Calculated properties

gas-phase oxidative addition Ru(acac)2(CO) + CH3CH2I → Ru(C2H5)(acac)2I(CO), acac: acetylacetonate / ωB97M-V//ωB97X-D3(BJ) / transmission coefficient κ (Eckart tunneling, highest TS, 100 °C): 1 / transmission coefficient κ (Eckart tunneling, highest TS, 200 °C): 1 / transmission coefficient κ (Eckart tunneling, highest TS, 300 °C): 1 / transmission coefficient κ (Eckart tunneling, highest TS, 400 °C): 1